1. tungsten molybdenum nitride (WMoN2) (Imm2), (100)-oriented surface, 5.7 Å slab: DFT (PBEsol) average distance from each atom to its closest neighbor 2.077 Å, film thickness (nucleus to nucleus) 4.112 Å, minimum distance between any two atoms 2.041 Å
2. rutile ZnF2: DFT (PBEsol) formation enthalpy -2.3 eV atom⁻¹ [experiment: formation enthalpy = -764.4 kJ/mol (298 K, fluorine bomb calorimetry)]
3. La-In compound La3In, (111)-oriented film, roughly 9 Å in thickness, outermost In sites occupied by Sn: DFT (PBE) average DOS within approximately ±0.2 eV of the Fermi level 1.334 states/eV per atom
4. In2GaAs2Sb(100) (Imm2), 6.5 Å slab: HSE03 ionisation energy 5.2 eV
5. Pt2STe (P21/m), (010) surface, 7.5 Å film: DFT (PBEsol) WF 4.8 eV
6. sodium lithium rhodium oxide (Na2LiRh3O6) (C2/m): r²SCAN+D3(BJ)-ATM formation enthalpy -1.4 eV atom⁻¹
7. Tl2CdGeTe4 (I-42m), (100) surface, 8.3 Å film: DFT (PBEsol) ionisation energy 5.3 eV
8. wurtzite AlSb(11-20), 4.4 Å slab: DFT (PBEsol) (remark: doubtful: it includes the strain energy of another functional's geometry) surface formation energy 0.5 J m-2
9. Hg2SSe(11-20) (P3m1), 8.5 Å slab: DFT (PBEsol) ionisation energy 5.6 eV
10. Zr4WC5 (R-3m): DFT (PBEsol) average DOS within approximately ±0.4 eV of the Fermi level 0.241 states/eV per atom
11. yttrium bismuth selenide (YBiSe2) (P4/mmm): MACE-MPA-0 (machine-learned potential) energy relative to the composition-weighted average of BiSe and YSe in their Fm-3m forms 103.9 meV/atom
12. Bi2O2Se(101) (I4/mmm), 11.1 Å slab: DFT (PBEsol) CBM depth below vacuum 3.3 eV
13. silver cobalt oxide (AgCoO2) (R-3m), (11-20)-oriented surface, 4.3 Å slab: DFT (LDA) (remark: doubtful: it includes the strain energy of another functional's geometry) surface formation energy 1.8 J m-2
14. Sc-Zn-Pb compound Sc2ZnPb (P4/mmm), (110)-oriented surface, 9.8 Å slab: DFT (PBEsol) average DOS within approximately ±0.2 eV of the Fermi level 1.100 states/eV per atom
15. gold tungsten sulfide (Au2WS4) (P-42m), nanosheet, 1L nanosheet: MACE-MPA-0+D3(BJ) (machine-learned potential) formation enthalpy -0.1 eV atom⁻¹
16. Mg-Au compound Mg5Au (R32): DFT (PBE) unit-cell edge length a 5.347 Å, c-axis lattice parameter 14.81 Å, mass per unit volume 4.326 g/cc, average distance from each atom to its closest neighbor 3.036 Å, minimum distance between any two atoms 3.026 Å
17. cadmium tin oxide (CdSn5O6) (Pmm2), neutral Vac_Sn center (site 3 of 3), simulation box of 24 atoms: r²SCAN+D3(BJ) average DOS within approximately ±0.4 eV of the Fermi level 0.144 states/eV per atom
18. scandium indium nitride (ScInN2) (P4/mmm), (110)-oriented surface, 11.5 Å slab: hybrid DFT (HSE06) (remark: doubtful: the step to a band edge, which was taken from another method's bands, may not hold here) computed bandgap 0.8 eV
19. Sc2CN (P4/mmm): DFT (PBE) average DOS within approximately ±0.4 eV of the Fermi level 0.441 states/eV per atom, shear modulus (VRH average) 111.0 GPa, VRH Young's modulus 274.3 GPa, energy relative to the composition-weighted average of ScN and ScC in their Fm-3m forms 32.1 meV/atom, isotropic Poisson ratio (VRH) 0.236, longitudinal sound speed in the polycrystalline material 8.997 km s⁻¹
20. fcc Pd(001), 9.8 Å slab: DFT (PBEsol) average DOS within approximately ±0.2 eV of the Fermi level 2.069 states/eV per atom
21. Pt5S4Se6 (P1), neutral Vac_Pt center (site 2 of 5), supercell size: 30 atoms, reference: pure elements: PET-OMAD-S (machine-learned potential) (remark: doubtful: it includes the strain energy of another functional's geometry) E_f 3.3 eV
22. AlBN2 (Pmc2_1): DFT (PBEsol) orientationally averaged electronic relative permittivity ε_r,∞ 4.843, n_∞ (orientational average) 2.201
23. aluminum tantalum oxide (AlTaO4) (C2/m), (100)-oriented surface, 17.4 Å slab: DFT (PBEsol) CBM depth below vacuum 3.9 eV
24. Sc5InN6 (C2/m), (100) surface, 13.7 Å film: DFT (PBE) average distance from each atom to its closest neighbor 2.230 Å, film thickness (nucleus to nucleus) 11.49 Å, minimum distance between any two atoms 2.203 Å